DFT results

Al3Ru4Ti (I4/mmm, no. 139), (001) surface by RPBE -> surface energy per unit area 2.35 J/m2
Ca2PN3 (Cmc21) by r²SCAN -> shear modulus 59 GPa, Young modulus 153 GPa
CoBaSiO4 (P6_3, no. 173) by HSEsol -> ΔH_f -2.69 eV atom⁻¹
Al3Ni2Ce (P6/mmm, no. 191) by r²SCAN -> magnetic moment per atom 0.00 μ_B/atom
TaGa3Ca3Si2O14 (P321, no. 150) by HSE -> calculated band gap 5.92 eV
SnCdCu2Se2S2 (Fmm2, no. 42) by r²SCAN -> D_calc 5.29 g/cc, E_compound − E_competing phases 21 meV per atom, cohesive energy (E_coh) 3.36 eV atom⁻¹
eitelite Na2MgC2O6 by r²SCAN -> shear modulus 41 GPa, Young modulus 105 GPa
scheelite-type WBaO4 by B3LYP -> static dielectric constant κ 9.0; vs lab value: static permittivity = 8 (ceramic, microwave frequency)